Calculated properties

rhombohedral MnNaF3 [#160] by r²SCAN+U → E(trial's own order) − E(lowest order found, collinear or not) 2.5 meV per magnetic atom, energy gain of noncollinear order at fixed geometry 2.2 meV per magnetic atom, angle between moments on the nearest non-collinearly aligned neighbours 120 deg, energy gain of noncollinear order over the lowest collinear state 2.5 meV per magnetic atom, noncoplanar stabilization energy relative to the most stable coplanar or collinear spin configuration 0.0 meV per magnetic atom, ΔE = E(FM) − E(lowest order, noncollinear included) 22 meV per magnetic atom